First-principles data

crystal & symmetry & method & remark & enthalpy of formation [eV atom⁻¹] \\
\hline
Ag₂Au₆Sn & Imm2, orthorhombic & vdW-DF2 & - & 0.00 \\
Mo₂CoRh₃Cu₂ & C222, orthorhombic & DFT-PBEsol & doubtful: it relaxed to a cell whose proportions differ from the given one's by over 8% & -0.07 \\